Simulation summary

r²SCAN ΔSCF on r²SCAN+rVV10 geometries gives a surface Zn atom (bonded to F, and to C of the adsorbate; 0.4 Å above the adsorbate-free surface's top heavy atom) beside reacted GaMe3 (split into C2H6Ga (on F and O) and CH3 (on Zn)) on fluorinated wurtzite ZnO(10-10) (F coverage 11.9 nm⁻²) (θ = 0.75 nm⁻²) (remark: its lab check passed, but had no case like this; the surface is metastable, as it has a lower form; its calibration, in a metal, may not carry over; other products may be lower) a BE(Zn 2p3/2) relative to E_vac of the surface prior to adsorption (single-line experimental calibration) of 1029.26 eV.
HSE06 ΔSCF on r²SCAN+rVV10 geometries gives a Zn atom (in C6H18SbSi2Zn; bonded to Sb, and to O of the surface) of the adsorbed product of the step O-ZnCl* + Sb(SiMe3)3 → O-Zn(Sb(SiMe3)2)* + SiMe3Cl (earlier: ZnCl2 binds at O-H and loses Cl as HCl) on OH-terminated α-cristobalite SiO2(101) bearing 4.9 single Si–OH groups per square nanometer (θ = 0.61 nm⁻²) (remark: its lab check passed, but had no case like this; its calibration, in a metal, may not carry over; the product may have lower forms; less sure, as electrons probably drifted into a level that the hole pulls down) a BE(Zn 2p3/2) relative to E_vac of the surface prior to adsorption (single-line experimental calibration) of 1027.94 eV.
HSE06 ΔSCF on r²SCAN+rVV10 geometries predicts that a Zn atom (in C2H5Zn; bonded to C, and to N of the surface) of the adsorbed product of the step ZnEt2 → ZnEt* + Et* on bare AlN(10-10) surface (θ = 1.08 nm⁻²) (remark: its lab check passed, but had no case like this; its calibration, in a metal, may not carry over; the product may have lower forms) has a BE(Zn 2p3/2) relative to E_vac of the surface prior to adsorption (single-line experimental calibration) of 1027.53 eV.